crystal; symmetry; case; functional; result
Al2In3P3Sb2; R3m, rhombohedral; [11-20], [0001] shear strain component = +1.5%; r2SCAN meta-GGA; "E_strained − E_unstrained 0.517 meV atom⁻¹; shearing stress (τ) 0.409 GPa"
tetragonal ZrO2; -; uniaxially strained by +1% along [100]; LAK; "E_strained − E_unstrained 0.744 meV atom⁻¹; tension-positive uniaxial stress 2.195 GPa"
Al2AgNaS4; I-4, tetragonal; +1% (001) biaxial strain; r2SCAN+D3(BJ); "E_strained − E_unstrained 0.531 meV atom⁻¹; avg. in-plane stress (+ = tension) 0.396 GPa"
ZnCd3SSe2Te; Cm; +3% uniaxial strain along [010]; Stillinger-Weber (force field); "E_strained − E_unstrained 5.270 meV atom⁻¹; tension-positive uniaxial stress 2.084 GPa"
Pt2Ta; Cmcm, orthorhombic; uniaxially strained by -1.5% along [100]; MACE-MPA-0 (machine-learned potential); "E_strained − E_unstrained 4.144 meV atom⁻¹; tension-positive uniaxial stress -5.492 GPa"
w-BN; P6_3mc, hexagonal; -1% (11-20) biaxial strain; r2SCAN meta-GGA; "E_strained − E_unstrained 4.255 meV atom⁻¹; avg. in-plane stress (+ = tension) -11.03 GPa"
AlMn2B2 MAB phase; Cmmm, orthorhombic; uniaxially strained by -1% along [100]; PET-OMat-S (machine-learned potential); "E_strained − E_unstrained 1.110 meV atom⁻¹; tension-positive uniaxial stress -3.993 GPa"
TaNbAsP; Pc; +1.5% biaxial strain in the (010) plane, other dimensions held; DFT (PBEsol); "E_strained − E_unstrained 10.71 meV atom⁻¹; avg. in-plane stress (+ = tension) 6.750 GPa"